First-principles data

According to transition-state theory on optB88-vdW//r2SCAN+rVV10 (no better than guessing on published processes), the initial uptake of MoCl5 after the inhibitor pyridine (100 Pa; a full layer wherever it stays) on bare Mo(110) versus amorphous Si3N4 with 4.3 NH2 and 4.3 NH per nm² (precursor at 10 Pa) (remark: r2SCAN+rVV10 missed its lab check on sticking probabilities; first steps on ideal surfaces, not a film's selectivity; one patch of a glass that a learned potential made; the limits are for a further step that takes 1 s or no time; the slab has a lower form; this approach missed its lab check on selectivity; uptake on Mo(110) may be too high; uptake on Si3N4 may be too high) has a lower limit of log10 of the uptake rate on Mo(110) over that on Si3N4 (400 °C) of -6.6, a lower limit of log10 of the uptake rate on Mo(110) over that on Si3N4 (550 °C) of -8.3, a upper limit of log10 of the uptake rate on Mo(110) over that on Si3N4 (400 °C) of 0.0 and a upper limit of log10 of the uptake rate on Mo(110) over that on Si3N4 (550 °C) of 0.4.